| crystal | symmetry | system | functional | remark | result |
|---|---|---|---|---|---|
| Al3Ir | #194 | point defect Co_Ir, 12.5% Co | DFT-r2SCAN | - | density of states within about 0.4 eV of the Fermi level 0.195 states/eV per atom |
| Al2Ga2InP5 | #8 | - | HISS | - | computed band gap 2.5 eV |
| Pb2SeTe | #6 | point defect Sb_Te (site 2 of 3), 1 in 6 | BEEF-vdW | doubtful: it includes the strain energy of another functional's geometry | substitution energy 1.4 eV |
| O7Sc2Zr2 (010) | #12 | 13.3 Å film | rSCAN | - | electron affinity 2.7 eV |
| AuCaGeY (110) | #216 | 7.5 Å film | DFT-HSE06 | - | work function 3.4 eV |
| Au2SiO3 | Cc | - | TM | - | onset of strong absorption (10 per μm) 2.791 eV; reflectance at 589 nm 20.59 %; refractive index at 589 nm 2.653; extinction coefficient at 589 nm 0.140; refractive index at 193 nm 1.868; extinction coefficient at 193 nm 1.075 |
| GaAlS3 | Cmc21 | sheet, 2 layers | PBEsol+D3 | - | mean electron mass 0.32 electron masses |
| Co2Ga2Sn | #164 | - | r2SCAN+rVV10 | - | energy of formation -0.1 eV per atom |